First-principles data

compound, system, theory, remark, result
InN (space group P63mc) with 1.39% Ge occupancy of the In sites (4.5×10²⁰ Ge atoms per cm³), "periodically doped with neutral impurities, r2SCAN cell parameters from before doping, excluding SOC", TASK on r²SCAN geometries, not checked against measurements, calculated undoped band-gap energy Eg0 0.585 eV
heavily Se-doped 4H-SiC (P6_3mc) with 2.78% substitution on the Si sublattice (1.3×10²¹ cm⁻³), "ordered array of neutral impurities on quasi-cubic (k) sites, 4 nearest-neighbor C, pure host's r2SCAN lattice, local symmetry 3m, spin-orbit coupling neglected", LAK on r²SCAN geometries, not checked against measurements, calculated undoped band-gap energy Eg0 3.008 eV
"MgZnO2, Pmc2₁ phase, with 6.25% of O replaced by Cl (2.6 × 10^21 cm^-3)", "ordered alloy, periodic array of neutral dopants, site beside 2 Mg and 2 Zn, at the undoped r2SCAN lattice, site symmetry m, no spin-orbit coupling", HSE06 on r²SCAN geometries, not checked against measurements, calculated undoped band-gap energy Eg0 3.845 eV
GaP (F-43m) with Si on 1.56% of the Ga sites (3.9×10²⁰ cm⁻³), "periodic array of neutral dopants, at the undoped r2SCAN lattice, no spin-orbit coupling", r2SCAN, not checked against measurements, calculated undoped band-gap energy Eg0 1.851 eV
boron-doped GaP (F-43m) with a dopant concentration of 7.7×10²⁰ atoms/cm³ (3.12% of the gallium replaced), "periodically doped with neutral impurities, r2SCAN cell parameters from before doping, excluding SOC", LAK on r²SCAN geometries, not checked against measurements, "calculated undoped band-gap energy Eg0 2.245 eV; calculated bandgap from the top of the filled bands to the bottom of the empty bands in the doped cell, on the sampled k-mesh 2.199 eV"
vanadium-doped SiGe (F-43m) with a dopant concentration of 7.3×10²⁰ atoms/cm³ (3.12% of the germanium replaced), "ordered-alloy model without spin-orbit coupling, periodic arrangement of neutral dopant atoms, undoped bulk r2SCAN cell dimensions", TASK on r²SCAN geometries, not checked against measurements, calculated undoped band-gap energy Eg0 1.105 eV
2H-MoSe2 (P63/mmc) with O on 1% of the Se sites (3.2×10²⁰ cm⁻³), "bulk layered crystal, periodic array of neutral dopants, at the undoped r2SCAN+rVV10 lattice, no spin-orbit coupling", TASK on r²SCAN+rVV10 geometries, not checked against measurements, "calculated undoped band-gap energy Eg0 1.223 eV; calculated bandgap from the top of the filled bands to the bottom of the empty bands in the doped cell, on the sampled k-mesh 1.179 eV"
chlorine-doped ZnTe (F-43m) with a dopant concentration of 5.6×10²⁰ atoms/cm³ (3.12% of the tellurium replaced), "neutral dopant repeated periodically, cell clamped at the dopant-free r2SCAN+rVV10 lattice, SO coupling ignored", HSE06 on r²SCAN geometries, not checked against measurements, calculated undoped band-gap energy Eg0 2.286 eV